Computed values

compound  symmetry  system  functional  remark  result
S5 Se1 Sn3  P31m  ultrathin sheet, 1 monolayer  LDA  -  average electron effective mass 0.33 m0
Al6 Ba1 Rh1  P4/mmm  neutral missing barium atom (v(Ba)), 32-atom supercell  r²SCAN  -  DOS within ~0.4 eV of EF 0.402 states/eV per atom
Nb2 Ta1  Cmmm  neutral antisite tantalum on the niobium sublattice (Ta(Nb)) (next to 4 Nb and 4 Ta), 24-atom supercell  PBEsol  -  DOS within ~0.4 eV of EF 1.343 states/eV per atom
Cd4HgO5  C2/m  (100) surface, 4.8 Å film  HSE06  -  calculated electronic band gap 1.1 eV
Ag2 Al9 Fe1 Ti4  Cm  dopants far apart  PBEsol  doubtful  E_int of the pair (< 0 for attraction) 0.422 eV
Mg2NiBr6  C2/m  sheet, 2 layers  HSE03  -  average electron effective mass 2.10 m0
Fe6InGaB  P-6  -  PBEsol  -  mass density 8.197 g/cc; mean NN distance 2.260 angstrom; a 6.534 angstrom; c-axis length 2.906 angstrom; average bond length from Ga to its 9 closest atoms 2.511 angstrom; average bond length from In to its 9 closest atoms 2.640 angstrom
Ba2 Sr7  P-3m1  neutral missing barium atom (v(Ba)), 36-atom supercell  r2SCAN+rVV10  -  DOS within ~0.4 eV of EF 1.444 states/eV per atom
Ga1 Ir1 Y1(001) slab  Pnma  slab thickness = 7.7 Å  r2SCAN+SOC  -  WF 2.9 eV
InSb2Se  P-1  (100) surface, 8.0 Å film  BLYP  -  CBM depth below vacuum 4.0 eV
Cs1 Rb2 S2 Se2 Ta1  Fmm2  -  PBEsol  -  V/N 35 Å3/atom
Al3 La2 Pt4 Sn1  P-4m2  neutral missing platinum atom (v(Pt)) (site 1 of 3), 30-atom supercell  rVV10  -  DOS within ~0.4 eV of EF 0.565 states/eV per atom
KRb3Ge2I8  Amm2  -  PBEsol  doubtful: it relaxed to a cell whose proportions differ from the given one's by over 8%  V/N 43 Å3/atom
zeta′-Au5Sn  -  niobium-for-gold substitution (Nb(Au)) (next to 10 Au and 2 Sn), 1 out of 20  r²SCAN  -  DOS within ~0.4 eV of EF 0.356 states/eV per atom
Cs2SnBr4I2  I4/mmm  -  HSE06  -  V/N 42 Å3/atom
La2 O5 Sn1  Pbam  -  HISS  -  calculated electronic band gap 4.6 eV